First-principles data

crystal; functional; remark; r(Cl···Si) of the scissile bond in the transition structure [Å]; abs(ν_imag) at the TS, rigid slab [1/cm]; net atomic Bader charges summed over the adsorbate in the transition state [e]; ZPVE correction to the forward barrier height [eV]
surface reaction SiClI2_ads → SiI2_ads + Cl_ads on Ti5Si3(0001), Si/Ti termination; rev-vdW-DF2; "the program warned about an electronic state; an earlier saddle may be higher; further bonds break past the saddle"; 3.25; 37; -1.21; -0.02